First-principles data

Compound & Symmetry & Case & measured & Method & Result \\
\hline
AgH$_{4}$BO$_{4}$ & Pba2 & - & - & r2SCAN+rVV10 & volume 8 Å³ per atom \\
Au$_{3}$Hg & R$\bar{3}$m & - & - & r2SCAN+rVV10 & net magnetic moment 0.0 μB per atom \\
RhZn$_{2}$ & Cmcm & - & - & GGA-PBE & volume 14 Å³ per atom \\
La$_{4}$Y$_{7}$Mg$_{7}$Cu$_{2}$ & P4mm & spin-unpolarized & - & r²SCAN & density 4.39 g/cm³; cohesive energy 3.32 eV/atom; states at Fermi level 1.09 per eV per atom \\
Ca2AlMoO6 & P21/c & - & - & r2SCAN+U & formation energy -3.0 eV per atom \\
LiMnI$_{3}$ & P6$_{3}$22 & - & - & r2SCAN+U+rVV10 & largest atomic moment 4.63 μB; magnetisation 0.00 T; lead of parallel spins over the best other order -17 meV per magnetic atom \\
Sr2GdSbO6 & P21/c & - & Sr2GdSbO6 (tetragonal): density 6.42 g/cm³ & r²SCAN & density 6.37 g/cm³; energy above competing phases -56 meV/atom; cohesive energy 5.61 eV/atom \\
SnP$_{2}$Se$_{2}$S$_{4}$ & P1 & - & - & rev-vdW-DF2 & density 3.63 g/cm³; energy above competing phases 17 meV/atom \\